DFT results

| formula | symmetry | functional | energy of formation [eV/atom] |
|---|---|---|---|
| Al2InNP2 | Pm | PBEsol | -0.45 |